First-principles data

DFT-PBEsol run on CuFeLi2O4 (I-4m2), uniaxial [001] strain of -1% finished: cell volume per atom = 8.4 Å3/atom